[r2SCAN meta-GGA] K2Hg7 intermetallic (space group P-3m1), (10-10) facet, outermost layer half a layer of Hg, subsurface 2 Hg: tensile surface stress averaged over directions = 0.2 N/m
[r2SCAN meta-GGA] Nb5Ni4P4 (niobium nickel phosphide) (space group I4/m), (110) facet, outermost layer Ni, subsurface NbNiP: tensile surface stress averaged over directions = -0.2 N/m
[r2SCAN+rVV10] Cr4GeTe8 (space group F-43m), (100) facet, outermost layer 2 Te, subsurface Cr2Te2: tensile surface stress averaged over directions = 0.6 N/m
[r2SCAN+rVV10] In2Se (indium selenide) (space group Pnnm), (010) facet, outermost layer half a layer of In, subsurface Se, In, In, Se, In, In, Se, In, In, Se and 2 In: tensile surface stress averaged over directions = 0.7 N/m
[r2SCAN meta-GGA] rock-salt YS (space group Fm-3m), (100) facet, outermost layer YS, subsurface YS: tensile surface stress averaged over directions = 1.7 N/m
[r2SCAN meta-GGA] nickelphosphide (Ni3P), (100) facet, outermost layer Ni, subsurface P: tensile surface stress averaged over directions = 2.5 N/m
[r2SCAN meta-GGA] NbRhGe (niobium rhodium germanide) (space group Pnma), (100) facet, outermost layer Nb, subsurface Rh: tensile surface stress averaged over directions = -3.2 N/m
[r2SCAN meta-GGA] AgRuO4 (silver ruthenium oxide) (space group I41/a), (101) facet, outermost layer Ag, subsurface O: tensile surface stress averaged over directions = 0.3 N/m
[r2SCAN meta-GGA] YTaN2 (yttrium tantalum nitride) (space group Pnma), (111) facet, outermost layer N, subsurface Y, Ta, N, YTa and 4 N: tensile surface stress averaged over directions = 1.5 N/m
[r2SCAN+rVV10] Sr2SiTe2S2 (space group P21/m), (10-4) facet, outermost layer Sr0.5Te0.5 (out of Sr2SiTe2S2), subsurface half a layer of Sr2SiTe2S2, Sr1.5SiTe1.5S2 (out of Sr2SiTe2S2) and Sr2SiTe2S2: tensile surface stress averaged over directions = 0.2 N/m
[r2SCAN meta-GGA] Mg3Au2Sn intermetallic (space group P4/mmm), (100) facet, outermost layer half a layer of Au2Sn, subsurface 3 Mg: tensile surface stress averaged over directions = 0.9 N/m
[r2SCAN meta-GGA] FeNi3 intermetallic (space group P63/mmc), (10-10) facet, outermost layer 2 Ni, subsurface FeNi: tensile surface stress averaged over directions = 1.4 N/m
[r2SCAN meta-GGA] Y2Cu(SO4)2(TeO3)2 (space group P-1), (011) facet, outermost layer half a layer of O, subsurface half a layer of S2O2, O, half a layer of O and Y: tensile surface stress averaged over directions = 0.5 N/m
[r2SCAN+rVV10] K2SeBr6 (space group P4/mnc), (101) surface, ending in Br over KBr: tensile surface stress averaged over directions = 0.0 N/m
[r2SCAN meta-GGA] BaH2 (space group P63/mmc), (10-10) surface, ending in half a plane of H over BaH: tensile surface stress averaged over directions = -0.2 N/m
[r2SCAN meta-GGA] Ru2B3 (space group P63/mmc), (10-11) surface, ending in B over B and RuB: tensile surface stress averaged over directions = 1.0 N/m
[r2SCAN meta-GGA] Ru, (10-10) facet, outermost layer Ru, subsurface Ru: tensile surface stress averaged over directions = 2.8 N/m
[r2SCAN meta-GGA] SrGeWO6 (space group P312), (0001) facet, outermost layer half a layer of Sr, subsurface 3 O: tensile surface stress averaged over directions = -1.2 N/m
[r2SCAN+rVV10] BaAg2SnSe4 (barium silver tin selenide) (space group I222), (001) facet, outermost layer AgSe2, subsurface BaSn: tensile surface stress averaged over directions = 0.8 N/m
[r2SCAN meta-GGA] Heusler Ru2NbAl, (100) facet, outermost layer half a layer of Ru, subsurface NbAl: tensile surface stress averaged over directions = 2.8 N/m
[r2SCAN meta-GGA] SmCu4Ag intermetallic (space group F-43m), (110) facet, outermost layer half a layer of Cu, subsurface SmCu2Ag: tensile surface stress averaged over directions = 1.1 N/m
[r2SCAN+U] Y2NiAlO6 (space group P21/c), (010) surface, ending in O over O and Y: tensile surface stress averaged over directions = 0.2 N/m
[r2SCAN meta-GGA] DyFe2SiC (space group Cmcm), (100) facet, outermost layer DyFe2SiC, subsurface DyFe2SiC: tensile surface stress averaged over directions = 0.5 N/m
[r2SCAN meta-GGA] Ta3Si2 (tantalum silicide) (space group P4/mbm), (110) facet, outermost layer half a layer of Ta2Si2, subsurface Si: tensile surface stress averaged over directions = 2.9 N/m